the gas-phase protolysis SiH(N(CH3)2)3 + PH3 → CH3N(CH3)Si(N(CH3)2)(PH2)N(CH3)CH3 + H2 | r2SCAN-D4//ωB97X-D3(BJ) | reaction enthalpy at 298 K: -14.6 kJ/mol
a-InGaZnO (In:Ga:Zn = 5:1:6), H atom (of a hydroxyl; nearest O at 0.969 and 2.54 Å; its O has Zn at 1.99 Å (which has 5 O), Zn at 2.05 Å (4 O)) at interstitial H (charge -1; as a hydroxyl; nearest metals Zn at 2.3 Å, Zn at 2.4 Å, Zn at 2.5 Å, In at 2.5 Å and Zn at 2.8 Å) | r2SCAN meta-GGA (remark: such values missed their lab check, which had only other elements; a learned potential made the glass; it may ionize in a larger cell; metals trap two of the electrons, and in HSE06 such forms are almost never as stable as charge +1) | quadrupole coupling C_Q of ²H: 0.288 MHz | field-gradient asymmetry η: 0.05
H-covered cubic TaN(100) at a coverage of 5.2 H atoms/nm², starting from the clean surface, A = 0.77 nm² per surface cell | RPBE//r2SCAN+rVV10 (remark: r2SCAN+rVV10's magnetism here may be an artefact; the slab may be too thin; the starting surface has a lower form) | work function: 4.93 eV | change in work function from the unmodified surface: 1.99 eV
2H-WSe₂ (P63/mmc) doped on the Se site to S/(S + Se) = 6.25% (2.0×10²¹ cm⁻³), bulk layered compound, periodic impurities in the neutral charge state, lattice vectors from r2SCAN+rVV10 before doping, SOC off | HSE06 on r2SCAN+rVV10 geometries (remark: not checked against measurements) | energy of the conduction valley at 0.25 of the way from K to H relative to the band edge (undoped host): 0.259 eV | change on doping in the energy of the conduction valley at 0.25 of the way from K to H relative to the band edge: -0.040 eV | depth of the valence valley at K below the valence band edge (undoped host): 0.192 eV | change on doping in the depth of the valence valley at K below the valence band edge: 0.038 eV
Cu₃Sn (100) (Pmmn), D0a structure, axes b < c < a, 16.4 Å slab, relaxed in the 1×1 cell, cut between atomic planes 1.35 Å apart, with Cu and Sn outermost on one side and Cu on the other | r2SCAN meta-GGA | work function (on the side cut with Cu and Sn outermost): 4.34 eV | work function (on the side cut with Cu outermost): 4.50 eV
one Sc atom on free-standing monolayer h-BN with a four-atom hole (one N and its three neighbours) whose 6 rim atoms each carry one H, where it lands, in a periodic sheet of 74 atoms | r2SCAN+rVV10 | highest filled level relative to the vacuum (on the atom's side): -3.46 eV | lowest empty level relative to the vacuum (on the atom's side): -2.27 eV
InAs (F-43m) at a substitutional Ti doping level of 5.6×10²⁰ cm⁻³ (In-site dopant fraction x = 3.12%), neutral dopants repeated periodically, r2SCAN-rVV10 lattice constants of the undoped host, site symmetry -42m, SOC neglected | TASK on r2SCAN geometries (remark: not checked against measurements; another form is close in energy, and other methods may prefer it) | mean energy of the lowest minority-spin Ti d level in the conduction band (above the valence band edge): 2.09 eV | bottom of the lowest minority-spin Ti d level in the conduction band (above the valence band edge): 2.00 eV | top of the lowest minority-spin Ti d level in the conduction band (above the valence band edge): 2.13 eV | filling of the lowest minority-spin Ti d level in the conduction band: 0.0 % | share on Ti of the lowest minority-spin Ti d level in the conduction band: 60 %
β-Ga2O3 (C2/m), Sr on Ga's site, charge +1, spin 1, on the Ga site with 6 O at a mean 2.00 Å, about Cs symmetry, nucleus: O with 3 Ga at 1.87 to 2.08 Å, 2.36 Å from the atom with the most spin, mean of 2 alike | HSE06 hybrid DFT (remark: a lower, rearranged state exists; the sign means little, as η is near 1) | quadrupole coupling eQVzz/h of ¹⁷O: 3.33 MHz | field-gradient asymmetry η: 0.94
OH adsorbed on Si-terminated CoSi2(111) precovered with 9.9 N per nm², 1.12 nm² cell | r2SCAN+rVV10//rev-vdW-DF2 (remark: the same calculation in rev-vdW-DF2 missed its lab check on clean surfaces; the surface itself rearranges; the layer rearranges into a higher form than its reference, and a lower one may exist; may include a further rebuilding of the surface) | formation energy (against H2O(g) and H2(g)): -2.12 eV | change in adsorption energy from the clean surface (positive if weaker): -1.29 eV
aqueous oxidation of the Si-As bond of SiH2(OH)-AsH2 (a cluster model of arsenic-doped silicon) by H2O2 with F⁻, 3 extra explicit H2O, preassociated etchant at 1 mol/L, multistep oxidation | PBE0-D3(BJ)/SMD//B3LYP-D4 (remark: this method missed its lab check; the change with temperature is unreliable) | log10 of the Eyring rate per bond in s⁻¹ (80 °C, 1 mol/L of preassociated etchant): 2.0
a-InGaZnO (In:Ga:Zn = 1:2:1), In atom (with a share of the trapped electrons; neighbours O at 2.21, 2.26 and 2.31 Å; nearest metal Zn at 2.75 Å; 1.64 Å from the defect) at an O vacancy holding one H (charge -1; as H on metal; the missing O was bonded to 1 In, 1 Ga and 1 Zn; nearest metals In at 1.6 Å, Zn at 1.9 Å, Ga at 2.1 Å, Ga at 3.1 Å and Ga at 3.3 Å) | r2SCAN meta-GGA (remark: such values missed their lab check, which had only other elements; a learned potential made the glass; it may ionize in a larger cell; metals trap two of the electrons, and in HSE06 such forms are almost never as stable as charge +1; includes a lasting rearrangement of the glass) | quadrupole coupling C_Q of ¹¹⁵In: -238 MHz | field-gradient asymmetry η: 0.32
shorted metal-ferroelectric-metal structure of Pca2_1 Hf₀.₅Zr₀.₅O₂(001) with Mo(110) as top and bottom electrodes, 8 cation planes thick, ordered alloy, bcc Mo strained to fit the film, abrupt single-domain model, polarization counted from cubic fluorite, with W in place of the metal of the electrode's first plane at its top interface, at the bottom electrode | RPBE on r2SCAN+rVV10 geometries (remark: the same calculation in r2SCAN+rVV10 missed its lab check; includes any change in the interface's bonding) | change in the electron barrier on polarization switching (pointing away from the electrode minus toward it): -0.04 eV